Calculated properties

1. Si: silicon with 2 P added and 3 Si removed, in charge state +1, structure ddafbe: r2SCAN energy from the start -0.78 eV